DFT results

We ran transition-state theory on optB88-vdW//r²SCAN+rVV10 on the reaction [C5H7O2]* + WCl5 → Cl* + [C5H7O2]WCl4 at a full inhibitor layer of acetylacetone (enol) (bound by Hacac + NH2* → C5H7O2* + NH3; 3.4 per nm²) on amorphous Si3N4 with 4.3×10¹⁴ cm⁻² NH2 and 4.3×10¹⁴ cm⁻² NH (1.16 nm² cell, gas at 10 Pa) (remark: not checked against measurements; a higher saddle may lie on the way; from a constrained structure, not a true saddle; its edge-sharing tetrahedra may be unusually reactive; one patch of a glass that a learned potential made; the slab has a lower form; with estimated vibrations) and found that its Arrhenius activation energy for reaction from the adsorbed state (400 °C) is 4.15 eV, its log10(k/s⁻¹) from the adsorbed state at 400 °C is -17.8, its log10(k_rev/s⁻¹) at 400 °C is -5.0 and its log10 of the reaction probability per surface collision at 400 °C is -23.7.
We ran transition-state theory on HSE06-D3(BJ)//r²SCAN+rVV10 on the reaction O-H* + HfCl4 → O-HfCl3* + HCl at a full inhibitor layer of trimethoxy(phenyl)silane (bound by SiPh(OMe)3 + H* → SiC8H11O2* + CH4O; 2.1 per nm²) on amorphous SiO2 with 4.1 OH per nm² (1.45 nm² cell, gas at 10 Pa) (remark: not checked against measurements; one patch of a glass that a learned potential made; the slab has a lower form; with estimated vibrations) and found that its Arrhenius activation energy for reaction from the adsorbed state (250 °C) is 0.72 eV, its log10(k/s⁻¹) from the adsorbed state at 250 °C is 6.2, its log10(k_rev/s⁻¹) at 250 °C is 10.5 and its log10 of the reaction probability per surface collision at 250 °C is 0.0.
We ran transition-state theory on r²SCAN+rVV10 on the reaction Mo(cht)(CO)3 → Mo(cht)(CO)2* + CO* (Mo(cht)(CO)3 = tricarbonyl(cycloheptatriene)molybdenum) on clean (100)-oriented TiN surface (1.16 nm² cell, gas at 10 Pa) (remark: this method missed its lab check on sticking probabilities; the adsorbed molecule has a nearly broken bond) and found that its Arrhenius activation energy for reaction from the adsorbed state (250 °C) is 1.25 eV, its log10 of the frequency factor for reaction of the adsorbed molecule in s⁻¹ at 250 °C is 12.3, its log10(k/s⁻¹) from the adsorbed state at 250 °C is 0.3 and its log10 of the gross forward rate per site in s⁻¹ at 250 °C, not corrected for the reverse reaction is 0.3.
When the reaction O-H* + HfCp(NMe2)3 → O-Hf(C5H5)(NMe2)2* + HNMe2 (HfCp(NMe2)3 = (cyclopentadienyl)tris(dimethylamido)hafnium) at a full inhibitor layer of butyl(dimethylamino)dimethylsilane (bound by SiMe2(nBu)(NMe2) + H* → SiC6H15* + C2H7N; 2.5 per nm²), less one molecule per cell, on amorphous HfO2 with 6.7 OH per nm² (1.19 nm² cell, gas at 10 Pa) is calculated with transition-state theory on r²SCAN+rVV10 (remark: not checked against measurements; one patch of a glass that a learned potential made; with estimated vibrations), the Arrhenius activation energy for reaction from the adsorbed state (250 °C) is 0.90 eV, the log10 of the frequency factor for reaction of the adsorbed molecule in s⁻¹ at 250 °C is 9.4, the log10(k/s⁻¹) from the adsorbed state at 250 °C is 0.7, the log10(k_rev/s⁻¹) at 250 °C is 8.4 and the log10 of the reaction probability per surface collision at 250 °C is -10.3.
When the reaction AlMe2(OiPr) → AlMe(OiPr)* + Me* (AlMe2(OiPr) = isopropoxodimethylaluminium) at a full inhibitor layer of butanethiol (bound by BuSH → C4H9S* + ½ H2; 5.7 per nm²), less one molecule per cell, on bare Ru(0001) surface (1.57 nm² cell, gas at 10 Pa) is calculated with transition-state theory on r²SCAN+rVV10 (remark: not checked against measurements; from a constrained structure, not a true saddle; the top may be a constrained point on the way into the layer; with estimated vibrations), the Arrhenius activation energy for reaction from the adsorbed state (250 °C) is 0.25 eV, the log10 of the frequency factor for reaction of the adsorbed molecule in s⁻¹ at 250 °C is 12.1, the log10(k/s⁻¹) from the adsorbed state at 250 °C is 9.6, the log10(k_rev/s⁻¹) at 250 °C is 2.5 and the log10 of the gross forward rate per site in s⁻¹ at 250 °C, not corrected for the reverse reaction is 0.7.
We ran transition-state theory on HSE06-D3(BJ)//r²SCAN+rVV10 on the reaction O-H* + Ru(tmm)(CO)3 → O-Ru(CO)3(tmm·H)* (Ru(tmm)(CO)3 = tricarbonyl(trimethylenemethane)ruthenium) at a full inhibitor layer of pyridine (bound by pyridine + H* → C5H6N*; 1.4 per nm²), less one molecule per cell, on a-TiO2 slab with 4.1 surface OH per nm² (1.46 nm² cell, gas at 10 Pa) (remark: not checked against measurements; one patch of a glass that a learned potential made; with estimated vibrations) and found that its Arrhenius activation energy for reaction from the adsorbed state (250 °C) is 0.95 eV, its log10(k/s⁻¹) from the adsorbed state at 250 °C is 3.5, its log10(k_rev/s⁻¹) at 250 °C is 2.4 and its log10 of the gross forward rate per site in s⁻¹ at 250 °C, not corrected for the reverse reaction is -3.4.
When the reaction HfCl4 → HfCl3* + Cl* at a full inhibitor layer of (dimethylamino)trimethylsilane (bound by SiMe3(NMe2) → SiC5H14N* + ½ H2; 2.0 per nm²) on bare Cu(100) surface (1.01 nm² cell, gas at 10 Pa) is calculated with transition-state theory on r²SCAN+rVV10 (remark: not checked against measurements; from a constrained structure, not a true saddle; the inhibitors move aside, over an unknown barrier; the top may be a constrained point on the way into the layer; with estimated vibrations), the Arrhenius activation energy for reaction from the adsorbed state (250 °C) is 0.99 eV, the log10 of the frequency factor for reaction of the adsorbed molecule in s⁻¹ at 250 °C is 13.5, the log10(k/s⁻¹) from the adsorbed state at 250 °C is 3.9, the log10(k_rev/s⁻¹) at 250 °C is 3.7 and the log10 of the gross forward rate per site in s⁻¹ at 250 °C, not corrected for the reverse reaction is 1.2.
We ran transition-state theory on r²SCAN+rVV10 on the reaction [C4H9O3P]H* + MoOCl4 → [C4H9O3P]MoOCl3* + HCl at a full inhibitor layer of butylphosphonic acid (bound by BuPO3H2 + OH* → PC4H10O3* + H2O; 5.4 per nm²), less one molecule per cell, on a-Al2O3 slab with 7.2 surface OH per nm² (1.11 nm² cell, gas at 10 Pa) (remark: not checked against measurements; one patch of a glass that a learned potential made; the reference layer relaxed to a lower form; the slab has a lower form; with estimated vibrations) and found that its Arrhenius activation energy for reaction from the adsorbed state (400 °C) is 1.12 eV, its log10 of the frequency factor for reaction of the adsorbed molecule in s⁻¹ at 400 °C is 11.9, its log10(k/s⁻¹) from the adsorbed state at 400 °C is 3.5 and its log10 of the reaction probability per surface collision at 400 °C is -6.7.
When the reaction Mo(NMe2)4 → Mo(NMe2)3* + NMe2* (Mo(NMe2)4 = tetrakis(dimethylamido)molybdenum) at a full inhibitor layer of acetic acid (bound by AcOH → C2H3O* + O* + ½ H2; 3.9 per nm²), less one molecule per cell, on bare Mo(110) surface (1.54 nm² cell, gas at 10 Pa) is calculated with transition-state theory on r²SCAN+rVV10 (remark: not checked against measurements; each molecule is taken to wait as the bound ion; the adsorbed precursor is ionized, so this holds only at about one per cell; with estimated vibrations), the Arrhenius activation energy for reaction from the adsorbed state (250 °C) is 0.10 eV, the log10 of the frequency factor for reaction of the adsorbed molecule in s⁻¹ at 250 °C is 9.4, the log10(k/s⁻¹) from the adsorbed state at 250 °C is 8.4 and the log10 of the gross forward rate per site in s⁻¹ at 250 °C, not corrected for the reverse reaction is 4.1.
We ran transition-state theory on ωB97M-V//r²SCAN+rVV10 on the reaction Ru(tmm)(CO)3 → Ru(tmm)(CO)2* + CO (Ru(tmm)(CO)3 = tricarbonyl(trimethylenemethane)ruthenium) at a full inhibitor layer of acetylacetone (enol) (bound by Hacac + OH* → C5H7O2* + H2O; 3.1 per nm²), less one molecule per cell, on a-Ta2O5 slab with 4.7 surface OH per nm² (1.27 nm² cell, gas at 10 Pa) (remark: not checked against measurements; an unconfirmed saddle; one patch of a glass that a learned potential made; the slab has a lower form; with estimated vibrations) and found that its Arrhenius activation energy for reaction from the adsorbed state (250 °C) is 1.45 eV, its log10(k/s⁻¹) from the adsorbed state at 250 °C is 0.2, its log10(k_rev/s⁻¹) at 250 °C is 10.4 and its log10 of the reaction probability per surface collision at 250 °C is -9.9.
When the reaction [C2H3O2]* + HfCl4 → Cl* + [C2H3O2]HfCl3* at a full inhibitor layer of acetic acid (bound by AcOH → C2H3O2* + ½ H2; 7.4 per nm²), less one molecule per cell, on bare W(110) surface (1.48 nm² cell, gas at 10 Pa) is calculated with transition-state theory on rev-vdW-DF2//r²SCAN+rVV10 (remark: not checked against measurements; with estimated vibrations), the Arrhenius activation energy for reaction from the adsorbed state (250 °C) is 1.34 eV, the log10(k/s⁻¹) from the adsorbed state at 250 °C is -1.7, the log10(k_rev/s⁻¹) at 250 °C is 10.2 and the log10 of the gross forward rate per site in s⁻¹ at 250 °C, not corrected for the reverse reaction is -12.0.
We ran transition-state theory on r²SCAN+rVV10 on the reaction O-H* + Hf(NMe2)4 → O-Hf(NMe2)3* + HNMe2 (Hf(NMe2)4 = tetrakis(dimethylamido)hafnium) at a full inhibitor layer of aniline (bound by aniline + OH* → C6H6N* + H2O; 2.7 per nm²), less one molecule per cell, on amorphous MoO3 slab with a surface OH density of 4.1 per nm², modeling the native oxide on molybdenum (1.46 nm² cell, gas at 10 Pa) (remark: not checked against measurements; from a constrained structure, not a true saddle; one patch of a glass that a learned potential made; the true top may be higher; with estimated vibrations) and found that its Arrhenius activation energy for reaction from the adsorbed state (250 °C) is 0.47 eV, its log10 of the frequency factor for reaction of the adsorbed molecule in s⁻¹ at 250 °C is 13.1, its log10(k/s⁻¹) from the adsorbed state at 250 °C is 8.5, its log10(k_rev/s⁻¹) at 250 °C is -0.2 and its log10 of the reaction probability per surface collision at 250 °C is 0.0.